{"compound": "Gd₂IrPb", "space_group": "P4/mmm, #123", "method": "DFT-r2SCAN", "average Bader volume of Gd [Å^3]": 18.3, "average Bader volume of Ir [Å^3]": 27.2, "average Bader volume of Pb [Å^3]": 34.4}
{"compound": "SrMgSi₂P₄", "space_group": "I4̄, #82", "method": "r2SCAN shifted to the HSE06 gap", "RI at 589 nm (polarization ⊥ c)": 3.56, "index of refraction for c-polarized light (589 nm)": 3.29}
{"compound": "La₂IrGa₈", "space_group": "P4/mmm, #123", "method": "DFT-r2SCAN", "formation energy per atom [eV atom⁻¹]": -0.5}
{"compound": "La₂CrB₁₀", "space_group": "Pbam, #55", "method": "DFT-r2SCAN", "maximum spin moment within an atomic sphere [Bohr magnetons]": 2.35, "total energy of the lowest non-AM ordering minus that of the lowest AM ordering [meV per magnetic atom]": -15}
{"compound": "SrB5O7F3", "space_group": "Cmc21", "method": "DFT-r2SCAN", "bulk elastic modulus [GPa]": 39}
{"compound": "Y₂Ga", "space_group": "Pnma, #62", "method": "DFT-r2SCAN", "density of states at the Fermi level [per eV per atom]": 0.68}
{"compound": "MgMn₂Br₆", "space_group": "C2/m, #12", "method": "r2SCAN+U+rVV10", "maximum spin moment within an atomic sphere [Bohr magnetons]": 4.56}
{"compound": "C₁₁H₁₂OS₂", "space_group": "P1̄, #2", "method": "r2SCAN+rVV10", "effective mass of holes at 19° to the b-axis [m₀]": 3.8, "hole effective mass at 26° from the normal to the bc plane [m₀]": 8.4, "mh at 16° to the (001) plane normal [m₀]": 34}
{"compound": "C₂₂H₁₈CuLu₂N₂O₁₈", "space_group": "P1̄, #2", "method": "r2SCAN+rVV10", "modulus of rigidity [GPa]": 10.7, "E [GPa]": 27.6, "Poisson's ratio ν": 0.29, "theoretical density [g/cm^3]": 2.70, "bulk modulus (K) [GPa]": 20.0, "universal anisotropy index (5G_V/GR + KV/KR − 6)": 2.9}
{"compound": "Ca₄GeBr₄", "space_group": "C2/m, #12", "method": "r2SCAN+rVV10", "Ge 4s electron count per atom (filled states)": 1.7, "occupied Ge 4s band centre relative to the VBM [eV]": -7.54, "Ge 4p electron count per atom (filled states)": 4.6, "occupied Ge 4p band centre relative to the VBM [eV]": -1.09, "Br 4p electron count per atom (filled states)": 5.7, "occupied Br 4p band centre relative to the VBM [eV]": -5.51}
{"compound": "Ca₅Rh₂Au₂", "space_group": "Cmce, #64", "method": "DFT-r2SCAN", "interband part of Im ε(ω) at a photon energy of 0.5 eV": 56, "interband part of Im ε(ω) at a photon energy of 0.75 eV": 44, "interband part of Im ε(ω) at a photon energy of 1 eV": 35, "interband part of Im ε(ω) at a photon energy of 1.25 eV": 23, "interband part of Im ε(ω) at a photon energy of 1.5 eV": 16, "interband part of Im ε(ω) at a photon energy of 2 eV": 13}
{"compound": "LiCeZr₂N₄", "space_group": "Cmcm, #63", "method": "DFT-HSE06", "maximum absolute site-projected moment within Ce spheres [Bohr magnetons]": 0.89}